Calculated properties

## amorphous In-Ga-Zn-O (In:Ga:Zn = 1:3:2), Ga atom (bonded to 5 O; 3.38 Å from the defect) at an O vacancy holding one H (charge -1; as H on metal; the missing O was bonded to 2 In, 1 Ga and 1 Zn; nearest metals Ga at 2.1 Å, In at 2.2 Å, Zn at 2.2 Å, In at 2.4 Å and Zn at 3.2 Å)
DFT (r2SCAN) results
remark: such values missed their lab check; a learned potential made the glass; it may ionize in a larger cell; metals trap two of the electrons, and in HSE06 such forms are almost never as stable as charge +1
nuclear quadrupole coupling constant C_Q of ⁷¹Ga: 12.7 MHz
quadrupolar asymmetry parameter η_Q: 0.14